Calculated properties

[r²SCAN] Ti3CoPd2 (P4/mmm) (remark: metallic, and in good metals electrons carry most of the heat): B/G ratio = 3.19, vl = 5.33 km/s, shear-wave speed cs = 2.51 km/s, mean sound velocity vm = 2.82 km/s, Debye temperature TD = 341 K, lower limit of lattice thermal conductivity = 0.95 W/(m K)
[r²SCAN+rVV10] As3La2Sr (P-3m1) (remark: metallic, and in good metals electrons carry most of the heat): B/G ratio = 2.34, vl = 4.11 km/s, shear-wave speed cs = 2.15 km/s, mean sound velocity vm = 2.40 km/s, Debye temperature TD = 230 K, lower limit of lattice thermal conductivity = 0.48 W/(m K)
[r²SCAN] Ge2O7Yb2 (Fd-3m): B/G ratio = 1.73, vl = 6.81 km/s, shear-wave speed cs = 3.89 km/s, mean sound velocity vm = 4.33 km/s, Debye temperature TD = 583 K, lower limit of lattice thermal conductivity = 1.7 W/(m K)
[r²SCAN] InNZr3 (C2/m) (remark: metallic, and in good metals electrons carry most of the heat): B/G ratio = 1.93, vl = 5.50 km/s, shear-wave speed cs = 3.05 km/s, mean sound velocity vm = 3.39 km/s, Debye temperature TD = 381 K, lower limit of lattice thermal conductivity = 0.92 W/(m K)